First-principles data

A Pb atom occupying a Cd lattice site in zinc-blende CdS in F-43m, No. 216 was studied in DFT-r2SCAN, where its nearest-neighbour Pb–S distance, charge state +2 equals 2.52 Å and its off-center displacement of Pb (charge state +2) equals 0.03 Å.